Computed values

DFT-PBE predicts that BiTaN2Cl2 [Cmmm] has a volume of 19.2 Å³/atom.
EAM (force field) predicts that FePtNi2 [Pmma] (+2.4% uniaxial strain along [100]) has a volume of 11.7 Å³/atom.